Simulation summary

Calculations on Pb3SnLa4O4 in I4mm with BEEF-vdW yield a ΔE_mix vs. P4/nmm LaSnO and P4/nmm LaPbO of 1.768 meV/atom.